r2SCAN+rVV10 gives Cu2SiTe2Se in Imm2 a magnetic moment of 0.00 Bohr magnetons per atom.
r²SCAN gives trigonal Ta4CoC2 in P-3m1 a magnetic moment of 0.00 Bohr magnetons per atom.
r²SCAN predicts that Ti4InN2 in Cmcm has a magnetic moment of 0.00 Bohr magnetons per atom.
r²SCAN gives orthorhombic Y3Sn4 in Cmcm a magnetic moment of 0.00 Bohr magnetons per atom.
r2SCAN+U predicts that orthorhombic lithium nickel vanadate (LiNiVO4) in Imma has a magnetic moment of 0.00 Bohr magnetons per atom.
r2SCAN+rVV10 predicts that hexagonal Mg5Hf3 in P-6m2 has a magnetic moment of 0.00 Bohr magnetons per atom.
r²SCAN predicts that DyCu2Ga2 in I4/mmm (remark: 4f moments left out) has a magnetic moment of 0.00 Bohr magnetons per atom.
r2SCAN+rVV10 predicts that tetragonal Cd8Zn23PtTe32 in P-42m has a magnetic moment of 0.00 Bohr magnetons per atom.